DFT results

## Ba3SiO (Cmcm)
r²SCAN+rVV10 results
Wulff-averaged surface energy: 0.51 J/m^2
surface area fraction of the dominant form on the equilibrium crystal shape: 29 %
Wulff shape flatness: 1.49
elongation of the equilibrium crystal habit: 1.05
sphericity of the equilibrium crystal shape: 0.91
E_f of a 5 nm nanoparticle: -1.210 eV atom⁻¹

## Pt6Cu5LiO12 (P2/m)
r²SCAN results
atomic volume: 11.8 Å³/atom

## Pt3Ni5 (Cmmm), (110) slab
r²SCAN results
surface formation energy: 2.23 J/m^2

## Ti14W4B4C17 (P-3m1)
r²SCAN results
crystal density: 7.10 g/cm3
decomposition energy (negative if stable): 78 meV atom⁻¹
DOS at the Fermi level: 0.14 per eV per atom

## LiGeSeS (P21/c)
r²SCAN+D4 results
crystal density: 3.42 g/cm3
decomposition energy (negative if stable): 54 meV atom⁻¹

## SF8 (P-1)
r²SCAN+rVV10 results
ΔHf: -1.54 eV atom⁻¹

## rock-salt LaO (Fm-3m)
r²SCAN results
crystal density: 7.54 g/cm3
cohesive energy: 6.44 eV atom⁻¹
DOS at the Fermi level: 0.52 per eV per atom

## PdF2 (P21/c)
HSE results
theoretical bandgap energy: 2.89 eV

## CoLiP (P-62m), face: (0 0 1)
r²SCAN+rVV10, with faces that a learned potential relaxed and DFT didn't results
formation energy of a 5 nm nanoparticle from MLIP-relaxed slabs (no DFT relaxation): -0.414 eV atom⁻¹

## Ir2LiSi2 (I4/mmm)
r²SCAN results
atomic volume: 15.6 Å³/atom

## potassium zinc fluoride (KZnF3) (P63/mmc)
r²SCAN results
ΔHf: -2.81 eV atom⁻¹

## Zn3O2H2S2 (Fdd2), Li_{Zn} defect
the study of a defect (r²SCAN+rVV10, against HSE06's band edges, with one trapped carrier's self-interaction removed) results
energy of formation of the defect with the Fermi energy at the gap centre, in the growth limit that favours it: 1.07 eV

## CuGe3SbTe (P3m1)
r²SCAN+rVV10 results
modulus of rigidity: 29 GPa
elastic modulus: 75 GPa

## AlNbRh2 (I4/mmm)
revTPSS results
crystal density: 9.24 g/cm3
DOS at the Fermi level: 0.47 per eV per atom

## gold(I) iodide (AuI) (Cmcm), (110) slab
r²SCAN+rVV10 results
work function: 5.13 eV

## ordered Cs0.75Li0.25Si (Pnma)
r²SCAN results
crystal density: 3.13 g/cm3
decomposition energy (negative if stable): -1 meV atom⁻¹
cohesive energy: 2.98 eV atom⁻¹

## Nb5Si3B (P63/mcm)
r²SCAN results
ΔHf: -0.75 eV atom⁻¹

## Na3Cd2SbO6 (Fddd), interstitial H
a hydrogen-like model (on r²SCAN's band mass) results
remark: a hydrogen-like estimate
depth of the deepest CTL from the closest band edge (DD-RSH-CAM functional): 0.04 eV
EC − ED of interstitial hydrogen (DD-RSH-CAM): 0.04 eV

## SrY2Zr6N9 (R-3m)
r²SCAN results
ΔHf: -1.86 eV atom⁻¹

## Ba3Sr3Be2O8 (P-6)
r²SCAN results
magnetic moment per atom: 0.00 μB per atom

## FeMg3O4 (Pm-3m), ion: H, by: interstitial, directions: 3
r²SCAN+U (on a learned potential's structures, which DFT didn't relax again where its forces were small, with any size correction from that potential's own relaxations) results
migration energy Em for 3D diffusion of H_i: 0.43 eV

## SnSiO3 (P21/c)
HSE results
theoretical min. direct gap: 4.02 eV
theoretical energy gap including spin-orbit interaction: 3.54 eV
crystal density: 4.02 g/cm3
decomposition energy (negative if stable): 55 meV atom⁻¹

## Mo3N2 (R-3m), (10-14) slab
r²SCAN results
surface formation energy: 2.75 J/m^2

## Mg2Ti7O2N7 (I4/mmm)
r²SCAN+rVV10 results
ΔHf: -2.23 eV atom⁻¹